With PBEsol, we obtain for BiNbO4 (P-1) (-0.5% biaxial strain in the (010) plane) an electron band mass of 0.95 m₀. Calculations on MgTiO3 (P4mm) with rSCAN (remark: doubtful) yield an electron band mass of 1.04 m₀. With LDA, we obtain for tetragonal CS2 (P42/mnm, #136) an electron band mass of 0.83 m₀. Calculations on a sheet of InGa2TeSe2 (+2% in-plane uniaxial strain perpendicular to the shortest lattice vector) with SCAN yield an electron band mass of 0.17 m₀. Calculations on triclinic RbKH2S2O6 (P1, #1) (uniaxial [001] strain of +3%, laterally clamped) with PBEsol yield an electron band mass of 1.43 m₀. With PBEsol, we obtain for orthorhombic Li2ZnGeS2Se2 (Fmm2, #42) (remark: doubtful) an electron band mass of 0.22 m₀. With r2SCAN+D3(BJ)-ATM, we obtain for triclinic C7H8O2Te (P-1, #2) an electron band mass of 2.37 m₀. With HSE06, we obtain for rhombohedral CaCdC2O6 (R-3, #148) (in the unit cell of CaMgC2O6) an electron band mass of 1.06 m₀. Calculations on trigonal MgCdZn4Te6 (P3m1, #156) with TASK yield an electron band mass of 0.16 m₀. With GLLB-SC, we obtain for trigonal Cd3Zn3Se5Te (P3m1, #156) (+1.6% (0001) biaxial strain, out-of-plane dimension fixed) an electron band mass of 0.10 m₀. Calculations on tetragonal AgCuAl2S4 (I-42m, #121) (+1.5% biaxial strain parallel to (001)) with r2SCAN yield an electron band mass of 0.25 m₀. Calculations on Sr2ScTaO6 (P4/mmm) with PBEsol (remark: doubtful) yield an electron band mass of 0.43 m₀. With r2SCAN+rVV10, we obtain for triclinic C26H26S2 (P-1, #2) (P = 4 GPa) an electron band mass of 2.02 m₀. Calculations on tetragonal SrYF5 (P4/mmm, #123) with vdW-DF3-opt2 yield an electron band mass of 0.81 m₀. With HSE06, we obtain for cubic perovskite KMnCl3 (-3% biaxial strain parallel to (111)) an electron band mass of 0.37 m₀. With PBEsol, we obtain for Li2O (Pnma) (-1.5% uniaxial strain along [001]) (remark: doubtful: the differences between the cells may be largely numerical noise or rounding) an electron band mass of 0.80 m₀.